Computed values

Compound  Space group  Case  measured  Functional  Remark  Magnetic moment per atom [Bohr magnetons per atom]
Na4Fe3ZnAs4  Pmm2  -  -  TPSS  -  0.7
ordered VSe$_{0.25}$Te$_{1.75}$  P3m1  same cell size and shape as Mo$_{4}$SeTe$_{7}$  -  optB88-vdW  -  0.3
MnFe$_{2}$Co  C2/m  [100] axis strained uniaxially by -1.2%  -  DFT-LDA  -  2.2
FeCo$_{2}$  P-6m2  (0001) biaxial strain, ε$_{∥}$ = +2.4%, ε$_{⊥}$ = 0  -  DFT (PBEsol)  -  1.8
Sr$_{2}$CoVO$_{6}$  P4/mmm  P = 4 GPa  -  DFT (PBE)  -  0.2
L12 MnNi3  Pm-3m  -0.5% biaxial strain in the (111) plane  unstrained MnNi3 (Cu3Au type (L1_2), Pm-3m): saturation moment per atom 1.02 μB  r2SCAN meta-GGA  -  1.4
NbCoCu  Imma  (001) in-plane biaxial strain of -1.6%  -  DFT (PBEsol)  -  0.0
IrCo  R-3m  -  -  AM05  not the ground state  0.7
Co4Cu3Al7  P3m1  -0.8% uniaxial strain along [11-20]  -  DFT (PBE)  -  0.2
BaSrFeBiO$_{6}$  F-43m  -  -  DFT (PBE)  not the ground state  0.3
LiHgNiF6  P-31c  -  -  PBE+U  -  0.0
IrMnSb  F-43m  same cell size and shape as NiMnSb  unstrained IrMnSb (C1_b half-Heusler, F-43m): saturation moment per atom 1.27 μB  r2SCAN meta-GGA  -  1.0